HSE06 on r2SCAN geometries predicts that an O atom (bonded to 2 Ga and 1 Zn; 2.82 Å from the defect) at an O vacancy holding one H (charge -1; as H on metal; the missing O was bonded to 1 In, 1 Ga and 1 Zn; nearest metals Ga at 1.8 Å, Zn at 1.9 Å, In at 2.6 Å, Ga at 2.8 Å and Ga at 3.4 Å) in low-density a-InGaZnO4 model with ρ = 5.53 g·cm⁻³ (remark: such values missed their lab check; a learned potential made the glass; metals trap two of the electrons, and in HSE06 such forms are almost never as stable as charge +1) has a ¹⁷O quadrupolar coupling constant C_Q of 5.78 MHz.